* TiRuIr2O8 (Imm2): LDA (remark: doubtful: it includes the strain energy of another functional's geometry) enthalpy of mixing ΔH_mix from the I41md end members RuIrO4 and TiIrO4 17.10 meV/atom